Simulation summary

rev-vdW-DF2 predicts that the surface reaction RuO(chd)(ads) → RuO(ads) + chd(ads) on Ru(10-11) (chd: 1,3-cyclohexadiene) (remark: this method missed its lab check; the path may rise further; only an estimate, as no saddle converged) has an activation barrier from the adsorbed reactant of 1.04 eV.
optB88-vdW//rev-vdW-DF2 gives cyclo[CCH2CH2CHCCH2CH2CH]* + * → cyclo[CCH2CH2CHCCHCH2CH]* + H* over Ir(111) (remark: the same calculation in rev-vdW-DF2 missed its lab check) an activation barrier from the adsorbed reactant of 0.41 eV.